In experiments on MgTiO3 (R-3), the refractive index is 2.19 (geikielite (hexagonal), mean index). geikielite (MgTiO₃) was studied in PBE0 (remark: of the electrons alone, at long wavelengths), where its index of refraction equals 2.02 and its birefringence δ equals 0.229. Experimentally, BaZnF4 (Cmc21) has a refractive index of 1.5144 (at 589 nm, middle principal value). BaZnF₄ in Cmc2₁, orthorhombic was studied in HSE06+D3 (remark: of the electrons alone, at long wavelengths), where its index of refraction equals 1.52 and its birefringence δ equals 0.0311.